## Ca2La (space group Cm)
r²SCAN results
electrons outside the atoms per formula unit: 0.37

## tetragonal Gd₂Ag (space group I4/mmm, #139)
r²SCAN results
electrons outside the atoms per formula unit: 0.03